SrCaSn (space group Pnma), native Sn interstitial (Sn_i)
functional: r2SCAN with HSE06 band edges
ZPL energy for hole capture by the 0 charge state: 0.40 eV
lattice reorganization energy λ (h⁺ capture, initial q = 0): 0.12 eV
luminescence peak if a centre of charge 0 captures a hole radiatively: 0.28 eV
luminescence band width at 300 K for capture of a hole by the defect with charge 0: 0.18 eV

CuAl0.625In0.375S2 (space group I-42d), random alloy
functional: r2SCAN
cell volume per atom: 19.4 A^3/atom

ordered Hf0.5Zr0.5O2 (space group Pc), pair made of Mg at the Hf position and F at the O position (MgHf–FO), chemically ordered alloy
functional: HSE06
remark: the host may rearrange around F_O–Mg_Hf(+1)
ε(-/+) − E_v: 1.26 eV
E_c − ε(-/+): 4.33 eV

Nb2Al0.5In0.5C (space group P63/mmc), random alloy
functional: r2SCAN
average first-neighbour Nb–Al interatomic distance: 2.95 Å
average first-neighbour Nb–In interatomic distance: 2.97 Å
average Al–Al nearest-neighbor distance: 3.09 Å
average first-neighbour Al–In interatomic distance: 3.14 Å
average In–In nearest-neighbor distance: 3.18 Å

Ti5Se3Te (space group I4/m), random alloy
functional: r2SCAN
average sphere-integrated spin moment magnitude per Ti atom: 0.52 Bohr magnetons

ZnRh2Se4 (space group Fd-3m), N on Se's site
functional: r2SCAN with HSE06 band edges
ε(0/+) − E_v: 0.56 eV
E_c − ε(0/+): 0.77 eV
ε(-/0) − E_v: 0.60 eV
E_c − ε(-/0): 0.73 eV

Sr3CaO4 (space group Cmmm), Tb on Ca's site
functional: r2SCAN with HSE06 band edges
remark: 4f levels left out
ε(0/+) − E_v: 4.79 eV
E_c − ε(0/+): 0.02 eV

RbGaCr2O8 (space group C2/m), F on O's site, site 4i at 0.32 0 0.88
functional: r2SCAN with HSE06 band edges
remark: further charges may be stable
luminescence band width at 300 K for capture of a hole by the defect with charge 0: 0.66 eV

Ti0.359Zr0.641S2 (space group P-3m1), random alloy
functional: r2SCAN+rVV10
average first-neighbour Ti–S interatomic distance: 2.45 Å
average first-neighbour Zr–S interatomic distance: 2.55 Å

SrAu2P4(013) (space group Fddd), outermost layer half a plane of SrAu2, subsurface P, from the bulk band edges
functional: r2SCAN
EA: 3.87 eV

MnTiVSe2S2(201) (space group Cm), outermost layer half a plane of Mn, subsurface S, from the bulk band edges
functional: r2SCAN
EA: 4.16 eV

monoclinic barium bismuthate (space group C2/m), N at the O position (NO), lattice site 8j, frac. coords. 0.04 0.26 0.3, grown under conditions where the defect forms most readily
functional: r2SCAN with HSE06 band edges
remark: further charges may be stable
formation energy (E_F = E_g/2): 3.76 eV

C6H5Cu2N5 (space group P2_1/c), S at the N position (SN), reduced coordinates (0.29, 0.06, 0.78), position 4e
functional: HSE06
remark: further charges may be stable
ε(0/+) − E_v: 1.26 eV
E_c − ε(0/+): 1.74 eV

α-alumina, pair made of Hf at the Al position and C at the Al position (HfAl–CAl)
functional: HSE06
remark: C_Al–Hf_Al(0) has rearranged away from the named sites
ε(0/2+) − E_v: 4.26 eV
E_c − ε(0/2+): 3.85 eV

Co2VSn(111) (space group Fm-3m), outermost layer Co, subsurface Sn
functional: r2SCAN
E_vac − E_F: 3.85 eV

Sc0.75Y0.25VO4 (space group I4_1/amd), randomly mixed alloy
functional: HSE06
energy gap E_g from the VBM to the CB valley at k ≈ (0, 0, 0.19): 4.38 eV

CaB4O7 (space group Pmn21), Si on B's site, site 4b at 0.12 0.67 0.49, in the growth that favours it most
functional: r2SCAN with HSE06 band edges
defect formation energy of the +1 charge state for E_F at the valence band edge: -2.56 eV
defect formation energy of the 0 charge state for E_F at the valence band edge: 4.08 eV
defect formation energy of the -1 charge state for E_F at the valence band edge: 9.60 eV
defect formation energy of the -2 charge state for E_F at the valence band edge: 17.56 eV
defect formation energy of the -3 charge state for E_F at the valence band edge: 23.77 eV

cuprous oxide (space group Pn-3m), pair made of a vacancy on the O sublattice and Mg at the Cu position (VO–MgCu)
functional: r2SCAN
remark: Mg_Cu–v_O(0) has rearranged away from the named sites
pairing energy for Mg_Cu⁰ + V_O⁰ ⇌ (Mg_Cu-V_O)⁰ (positive means attraction): 0.25 eV

Pd3Te2(11-20) (space group R32), outermost layer 2 Te, subsurface 2 Pd
functional: r2SCAN
E_vac − E_F: 5.06 eV

GeSeTe (12.5% Te) (space group Pnma), randomly mixed alloy
functional: r2SCAN+rVV10
average first-neighbour Ge–Se interatomic distance: 2.56 Å
average first-neighbour Ge–Te interatomic distance: 2.74 Å

strontium orthogermanate (space group Pna2_1), C at the O position (CO), crystallographic site 4a located at 0.14, 0.33, 0.61
functional: r2SCAN with HSE06 band edges
zero-phonon line for electron capture in charge state +4: 3.17 eV
Franck-Condon shift d_FC for capture of an electron by a center of charge +4: 1.51 eV
average vibrational quantum for electron capture by a centre of charge +4: 105 meV
classical CC-diagram barrier to nonradiative electron trapping by a defect of charge +4: 0.46 eV
free-to-bound emission peak (radiative electron capture, initial q = +4): 1.67 eV
FWHM at 300 K of the luminescence from electron capture by a centre of charge +4: 0.95 eV

orthorhombic distrontium silicide(001), outermost layer Sr, subsurface Si, from the bulk band edges
functional: HSE06
EA: 1.71 eV

ordered MgSe0.5S0.5(10-11) (space group R-3m), outermost layer half a plane of Se, subsurface Mg
functional: r2SCAN
computed surface band gap: 2.66 eV

Fe2InO4 (space group C2/m)
functional: r2SCAN+U
NN Fe–O separation: 1.96 Å
NN In–O separation: 2.21 Å